monoclinic CaYO2Cl in C2/m, (010) face, 5.9 Å thick | r²SCAN+D3(BJ)-ATM | surface energy σ: 0.96 J/m²
hexagonal Y2CuAl3 in P63/mmc, (10-10) face, 9.5 Å thick | SevenNet-l3i5 (machine-learned potential) | surface energy σ: 0.89 J/m²
Co2Ni8Zn in C2/m, (100) surface, 18.2 Å film | N12 (remark: doubtful: it includes the strain energy of another functional's geometry) | surface energy σ: 2.83 J/m²
WIr3Co2 in C2/m, (110) surface, 7.6 Å film | SevenNet-l3i5 (machine-learned potential) | surface energy σ: 3.07 J/m²
MgYSc2Zn4 in R-3m, (10-10) surface, 5.4 Å film | hybrid DFT (HSE06) (remark: doubtful: it includes the strain energy of another functional's geometry) | surface energy σ: 1.16 J/m²
orthorhombic Y2Rh2Zn in Immm, (010) face, 8.7 Å thick | hybrid DFT (HSE06) (remark: doubtful: it includes the strain energy of another functional's geometry) | surface energy σ: 1.45 J/m²
monoclinic YHOSe in P21/m, (010) face, 13.8 Å thick | MACE-MPA-0 (machine-learned potential) | surface energy σ: 0.61 J/m²
tetragonal HfNbSn in I4/mmm, (100) face, 8.0 Å thick | DFT (PBEsol) | surface energy σ: 2.12 J/m²